{"formula": "clean TiN(100)", "case": "one impact of a neutral 25 eV Ar atom, θ = 0°, impact point 0.1 Å from the topmost atom, N, trajectory 0.10 Å from top-level N and 0.10 Å from Ti lying 2.2 Å beneath the top, T = 0 K, at the instant of maximum force on the projectile", "xc": "RPBE on r2SCAN geometries", "remark": "not checked against measurements; one trajectory, not a mean", "potential energy (relative to the slab at rest and the projectile far away) [eV]": 10.40}
{"formula": "hydrogen-terminated 4H-SiC(0001̄) surface", "case": "reaction NH2(g) + H* → NH3(g) (abstraction by a radical) at a surface C atom, simulation cell of area 0.98 nm²", "xc": "RPBE//r2SCAN+rVV10", "remark": "r2SCAN+rVV10 missed its lab check on barriers", "activation barrier (from the adsorbed state) [eV]": 0.07, "transition-state energy (relative to the separated reactants) [eV]": 0.10, "reverse barrier (from the adsorbed products) [eV]": 0.62, "overall barrier (largest rise from any state to a later one, desorption included) [eV]": 0.10}
{"formula": "reaction Ir(EtCp)(chd)* → Ir(EtCp)* + chd* on Ir(211) precovered with 7.7 NH per nm²", "case": "1.82 nm² cell, chd: 1,3-cyclohexadiene", "xc": "r2SCAN+rVV10//rev-vdW-DF2", "remark": "the same calculation in rev-vdW-DF2 missed its lab check on clean surfaces' barriers; the barrier may be too high, as the path starts above the reactants' lowest state", "energy of the transition state relative to the gas-phase reactant [eV]": -1.47}
{"formula": "regular Ge-Ge bond with added F near the interface of GeO₂ on Ge(001)", "case": "depth in Ge = 1.1 Å, relative to interface 1", "xc": "r2SCAN", "remark": "one site in one model; a metastable level in HSE06; the same calculation in HSE06 missed its lab check", "transition level above valence band of Ge (+1/0) [eV]": 0.26}
{"formula": "amorphous In-Ga-Zn oxide (In:Ga:Zn = 1:4:1)", "case": "Zn atom (bonded to 5 O; 2.91 Å from the defect) at an O vacancy holding one H (charge -1; as H on metal; the missing O was bonded to 2 Ga; nearest metals Ga at 1.9 Å, Ga at 2.3 Å, Zn at 2.6 Å, Ga at 2.9 Å and Zn at 3.0 Å)", "xc": "HSE06 on r2SCAN geometries", "remark": "such values missed their lab check; a learned potential made the glass; metals trap two of the electrons, and in HSE06 such forms are almost never as stable as charge +1", "quadrupole coupling C_Q of ⁶⁷Zn [MHz]": -13.0}
{"formula": "aqueous conversion of [WO(C4H4O6)(OH)(H2O)] (distorted square pyramidal, doublet, ligand bound by 1 alcohol O and 1 carboxyl O, protonated at alcohol O and carboxyl O) to [WO(C4H5O6)(OH)2(H2O)2] (octahedral, doublet, ligand bound by 1 carboxyl O, protonated at alcohol O ×2 and carboxyl O)", "case": "balanced by liquid water; ligand, in any protonation state: L-tartrate", "xc": "PBE0-D3(BJ)/SMD//B3LYP-D4 with no outer waters", "remark": "not checked against measurements", "standard Gibbs energy change at 25 °C [kJ/mol]": 11.8}
{"formula": "α-AlF3(01-12) at its sixfold site", "case": "reaction Al(CF3COO)2* + F* → Al vacancy + AlF(CF3COO)2(g) at a top Al atom (originally bonded to 6 F), 1.92 nm² cell", "xc": "RPBE//r2SCAN+rVV10", "remark": "not checked against measurements; a state may be metastable", "desorption energy of the etch product [eV]": 2.95}
{"formula": "[MoO₂(C₇H₄O₃)(OH)(H₂O)]⁻(aq)", "case": "distorted octahedral, singlet, ligand bound by 1 carboxyl O and 1 phenolic O; ligand, in any protonation state: salicylate", "xc": "ωB97M-V/SMD//B3LYP-D4 with no outer waters", "Wiberg bond order from Mo to the ligand's phenolic O": 0.47, "Wiberg bond order from Mo to the ligand's carboxyl O": 0.48, "lowest Wiberg bond order from Mo to oxo": 1.67, "highest Wiberg bond order from Mo to oxo": 1.70, "Wiberg bond order from Mo to hydroxide": 0.74, "Wiberg bond order from Mo to water": 0.12}
{"formula": "bulk BP (F-43m) in which Sn substitutes for 6.25% of the B (N_Sn = 2.7×10²¹ cm⁻³)", "case": "non-SOC calculation, ordered array of neutral impurities, host at its undoped r2SCAN lattice constants", "xc": "TASK on r2SCAN geometries", "remark": "the same calculation in HSE06 missed its lab check", "calculated change in the band gap (undoped host with as many electrons in jellium) [eV]": -0.038, "optical effective mass (undoped host with as many electrons in jellium) [m_e]": 0.416, "unscreened plasma energy (undoped host with as many electrons in jellium) [eV]": 2.98}
{"formula": "bare cubic TaN(100), distorted", "case": "surface Ta atom (bonded to 5 N, and to 2 N of the adsorbate; 0.5 Å below the adsorbate-free surface's top heavy atom) beside intact adsorbed N2, coverage 0.65 per nm²", "xc": "PBEsol ΔSCF on r2SCAN+rVV10 geometries", "remark": "its lab check passed, but had no case like this; the thin slab distorts; the surface is metastable, as it has a lower form; the slab is probably too thin, so it may be 0.4 eV off; its calibration, in a metal, may not carry over", "core-level Ta 4f7/2 binding energy (from the Fermi level, calibrated to one measured line) [eV]": 23.82}
{"formula": "decomposition of adsorbed SiClI₂ to adsorbed SiClI and adsorbed I on silicon-terminated HfSi(210) (indexed with b < c < a)", "xc": "harmonic transition-state theory on RPBE//rev-vdW-DF2", "log10 of the forward rate constant in s⁻¹ (200 °C)": 11.9, "log10 of the forward rate constant in s⁻¹ (300 °C)": 12.0, "log10 of the forward rate constant in s⁻¹ (400 °C)": 12.1, "log10 of the backward rate constant in s⁻¹ (300 °C, per site at unit coverages)": 9.9}
{"formula": "Ti₂CN", "sg": "I4₁/amd", "case": "Be diffusion by exchange with a vacancy, alloy with ordered site occupancy, diffusing atom at a Ti lattice site, forming a pair with a missing Ti atom", "xc": "PBEsol on r2SCAN geometries", "remark": "the same calculation in r2SCAN missed its lab check; diffusion in real samples may be far faster", "activation energy of diffusion with equilibrium vacancies (against bulk Ti) [eV]": 9.61}
{"formula": "reaction Ti(CH3)2Cp2* → Ti(CH3)2(Cp)* + (Cp)* on Si-terminated C54-TiSi2(111) precovered with 13.2 H per nm²", "case": "A = 1.82 nm²", "xc": "r2SCAN+rVV10//rev-vdW-DF2", "remark": "the same calculation in rev-vdW-DF2 missed its lab check on clean surfaces' barriers; the layer has a lower arrangement that the search missed; the surface itself rearranges; counts from the reactant's rearranged layer; the top may be too high, as its layer is in a higher form than the reactant's; the search may have missed a lower arrangement of the layer; may include a further rebuilding of the surface; a lower path may have been missed", "energy of the transition state relative to the gas-phase reactant [eV]": 1.26}
{"formula": "hexagonal La₂O₃, clean (0001) surface", "case": "ordered monolayer of the sulfonic acid C18H38O3S (R-SO3H → RSO3* + H*, R = octadecyl, H* on a surface anion), 4.99 × 10¹⁴ molecules/cm², 2 per cell", "xc": "optB88-vdW on rev-vdW-DF2 geometries", "remark": "this kind of calculation missed its lab check; such changes were mostly too negative; includes a rearrangement of the surface", "change in work function on coating (the step in the vacuum level, with no band bending) [eV]": -0.10}
{"formula": "gas-phase reaction Ti(NEtMe)(OMe)3 → Ti(OMe)3 + NEtMe", "xc": "a collision-limit estimate on PBE0-D3(BJ)", "remark": "not checked against measurements", "log10 of an upper bound on the high-pressure rate constant in s⁻¹ (200 °C)": -10.3, "log10 of an upper bound on the high-pressure rate constant in s⁻¹ (300 °C)": -5.0, "log10 of an upper bound on the high-pressure rate constant in s⁻¹ (400 °C)": -1.2}
{"formula": "polar orthorhombic (Pca21) HfO2 with La on 3.12% of the cation sites and V on 3.12% of the cation sites", "case": "stress-free, one quasi-random Hf30LaVO64 cell, lowest unconstrained path found for polarization reversal in 32 formula units", "xc": "HSE06 on r2SCAN+rVV10 geometries", "calculated band gap (at the transition state) [eV]": 3.80}
{"formula": "α-quartz SiO₂(0001) with 9.7 geminal silanols per nm²", "case": "reaction O-H* + SiH3(NiPr2) → O-SiH3* + HNiPr2 (first ligand exchange), surface supercell of 1.44 nm²", "xc": "r2SCAN+rVV10", "remark": "the saddle covers only part of the step", "zero-point correction to the activation barrier (from the adsorbed state) [eV]": -0.05, "zero-point correction to the transition-state energy (relative to the separated reactants) [eV]": -0.06}
{"formula": "amorphous InZnO_x (In/Zn = 2/1)", "case": "O atom (bonded to 4 Zn; 2.40 Å from the defect) at interstitial H (charge +1; as a hydroxyl; nearest metals Zn at 2.4 Å, In at 2.5 Å, Zn at 2.5 Å, In at 2.9 Å and Zn at 3.1 Å)", "xc": "HSE06 on r2SCAN geometries", "remark": "such values missed their lab check; a learned potential made the glass", "quadrupole coupling C_Q of ¹⁷O [MHz]": 2.58}
{"formula": "vitreous ZrO₂", "case": "reaction Zr-O + HBr → Zr-Br + H-O of one molecule with one Zr-O bond, molecular precursor state at one 146° Zr–O–Zr bridge selected for a low transition state, bond to be broken 1.96 Å, 6 O on the attacked Zr, 2 Zr on the leaving O", "xc": "r2SCAN+rVV10", "remark": "a learned potential made the glass; other bonds change too", "Bader charge of the attacked Zr [e]": 2.62, "Bader charge of the leaving O [e]": -1.33, "Bader charge of the molecule's Br [e]": -0.14, "Bader charge of the transferred H [e]": 0.14}
{"formula": "monoclinic HfO₂", "sg": "P2₁/c", "case": "Mg_Hf-Y_Hf complex, charge 0, spin 1/2, about C1 symmetry, nucleus: Hf with 7 O at 2.05 to 2.29 Å, 2.29 Å from the atom with the most spin", "xc": "r2SCAN on HSE06 geometries", "net spin on the atom (in its Voronoi cell) [electrons]": -0.005}
{"formula": "polar Pca2₁ phase of Hf₀.₅Zr₀.₅O₂ with 6.25 cat.% La and 6.25 cat.% Ta", "case": "(001) film, +2% epitaxial strain, one Hf₁₄Zr₁₄La₂Ta₂O₆₄ SQS supercell", "xc": "r2SCAN", "remark": "not checked against measurements", "lattice constant a [Å]": 5.397, "lattice constant b [Å]": 5.191, "lattice constant c [Å]": 5.066}
{"formula": "diamond (C)", "case": "Al_C-Cᵢ complex, charge 0, spin 1/2, about C1 symmetry, nucleus: C with 4 C at 1.33 to 1.48 Å, part of the defect, 1.33 Å from the atom with the most spin", "xc": "r2SCAN on HSE06 geometries", "remark": "in a test radical the isotropic part was over 25% off the all-electron value", "isotropic ¹³C hyperfine coupling a [MHz]": -21.2, "axial ¹³C hyperfine coupling b (A∥ = a + 2b) [MHz]": -3.00}
{"formula": "amorphous In-Ga-Zn oxide (In:Ga:Zn = 1:3:2)", "case": "O atom (bonded to 2 In and 1 Ga; 2.88 Å from the defect) at an O vacancy holding one H (charge -1; as H on metal; the missing O was bonded to 2 In, 1 Ga and 1 Zn; nearest metals Ga at 2.1 Å, In at 2.2 Å, Zn at 2.2 Å, In at 2.4 Å and Zn at 3.2 Å)", "xc": "HSE06 on r2SCAN geometries", "remark": "such values missed their lab check; a learned potential made the glass; it may ionize in a larger cell; metals trap two of the electrons, and in HSE06 such forms are almost never as stable as charge +1", "quadrupole coupling C_Q of ¹⁷O [MHz]": 5.56}
{"formula": "polar Pca2₁ phase of HfO₂ with 6.25 cat.% Al and 6.25 cat.% Nb", "case": "coherent with the (001) plane of the polar phase at +2% biaxial strain, in its own most stable orientation, one SQS supercell (Hf₂₈Al₂Nb₂O₆₄)", "xc": "r2SCAN+rVV10", "remark": "not checked against measurements", "calculated band gap (counting any defect levels) [eV]": 3.64}
{"formula": "reaction Rh(acac)(cod)* → Rh(cyclo[CH2CH2CHCHCH2CHCHCH])(acac)* + H* on Rh(211) precovered with 4.5 Si per nm²", "case": "1.78 nm² cell, acac: acetylacetonate, cod: 1,5-cyclooctadiene", "xc": "rev-vdW-DF2", "remark": "this method missed its lab check on clean surfaces' barriers", "activation barrier from the adsorbed reactant [eV]": 0.93, "energy of the transition state relative to the gas-phase reactant [eV]": -2.26}
{"formula": "hydroxylated anatase TiO2(001), with 4.7 terminal OH per nm²", "case": "intact adsorbed trisilylamine, coverage 0.78 per nm²", "xc": "r2SCAN on r2SCAN+rVV10 geometries", "remark": "the real surface's full reconstruction is left out", "shift of the vacuum level by the adsorbate (relative to the adsorbate-free surface) [eV]": -0.27}
{"formula": "(111)-oriented BaTiO₃/BaZrO₃ perovskite superlattice", "case": "3 and 1 cation planes in turn, stress-free, space group Cm", "xc": "r2SCAN+rVV10", "remark": "not checked against measurements; functionals give different space groups", "effective coordination number of Ti": 5.5, "largest displacement of Ti from its ideal site [Å]": 0.14, "mean bond length of Zr [Å]": 2.092, "shortest bond of Zr [Å]": 2.051, "effective coordination number of Zr": 5.9, "largest displacement of Zr from its ideal site [Å]": 0.09}
{"formula": "monoclinic Ga₂O₃", "case": "Fe_Ga-Zn_Ga complex, ground-state structure at each charge state q", "xc": "r2SCAN", "remark": "the spin is unsure; the supercell may bias an open shell's anisotropy; not checked against measurements", "slope of the formation energy with tensile biaxial strain in the (001) plane (charge +1, Fermi level at the valence band top) [meV/%]": 42, "slope of the formation energy with tensile strain under uniaxial stress along [100] (charge +1, Fermi level at the valence band top) [meV/%]": 22}
{"formula": "wurtzite ZnO", "sg": "P63mc", "case": "interstitial Pt, in the lowest form on its migration path", "xc": "PBEsol", "remark": "a rival form or path lies close; the supercell may bias an open shell's anisotropy; not checked against measurements", "lowest principal value of the elastic dipole (positive if it expands the crystal) (charge +1, Fermi level at the valence band top) [eV]": 16.6, "middle principal value of the elastic dipole (positive if it expands the crystal) (charge +1, Fermi level at the valence band top) [eV]": 17.4, "highest principal value of the elastic dipole (positive if it expands the crystal) (charge +1, Fermi level at the valence band top) [eV]": 24.8}
{"formula": "Al₂O₃ on GaAs(001) with As termination", "case": "As atom (bonded to 2 Ga at 2.52 to 2.57 Å and 1 As at 2.53 Å; 0.0 Å from the defect's centre; 0.7 Å into the GaAs from the interface) at an As dangling bond (backed by two Ga and one As) (charge -1; 0.7 Å into the GaAs from the interface) in a stack", "xc": "HSE06", "remark": "one small model of the interface", "intrinsic-atomic-orbital (IAO) charge of As (ground state) [e]": -0.09}
{"formula": "PtAl₂", "sg": "Fm3̄m", "case": "C1 (fluorite) structure, hydrostatic pressure held at 4 GPa, pulled along [100] with the remaining stresses relaxed to that hydrostatic state, stress and strain zeroed after pressurization", "xc": "r2SCAN", "remark": "past the first instability in r2SCAN", "volume change (at 55% tensile strain) [%]": 16.7, "volume change (at 57.5% tensile strain) [%]": 17.8, "volume change (at 60% tensile strain) [%]": 18.8, "volume change (at 62.5% tensile strain) [%]": 19.8}
{"formula": "gas-phase dissociative electron attachment e⁻ + Zr(OMe)3(OSiMe3) → Zr(OMe)3⁻ + OSiMe3", "xc": "PBE0-D3(BJ)//ωB97X-D3(BJ)", "remark": "not checked against measurements", "thermochemical threshold energy at 0 K [eV]": 5.30}